Simulation summary

1. MnMg13(110) surface (C2/m, #12), 14.2-Å-thick slab: HSE06 (remark: not the ground state; doubtful) near-EF spin polarization -1.80 %
2. TlLiKSb(11-20) surface (R3m, #160), 9.4-Å-thick slab: HSE12 calculated lowest direct bandgap 1.170 eV
3. ullmannite-type IrSbSe (P2_13, #198), antimony-site bismuth, 1/8 substitution: evGW0@r2SCAN calculated largest gap near EF 1.512 eV, calculated gap between the highest occupied and lowest unoccupied levels 1.512 eV
4. TaHf3Sb4 (R3, #146): r²SCAN E_form -0.46 eV per atom
5. In3Ag8(100) surface (C2/m, #12), 13.5-Å-thick slab: HSE06 calculated band-gap energy 0.00 eV
6. Cd2Hg2Te3S (P1): PET-OMat-S (machine-learned potential) ΔH_mix relative to CdHgS2 (I-42d) and CdHgTe2 (I-42d) 11.74 meV atom⁻¹
7. TiGeO4 (Pmc21), Cl substituting for O (next to 2 Ge and 1 Ti), 1 in 16: vdW-DF2 (remark: doubtful: the moment doesn't fit the electron count, so bands are partly filled on this k-mesh) calculated largest gap near EF 2.865 eV, calculated gap between the highest occupied and lowest unoccupied levels 0.000 eV
8. Cu4FeS4 (I-42m, #121), neutral iron monovacancy, 36-atom simulation cell: PBEsol+DMFT largest screened d-shell local moment in the paramagnetic phase 2.680 Bohr magnetons, largest equal-time local magnetic moment of any d shell 2.917 Bohr magnetons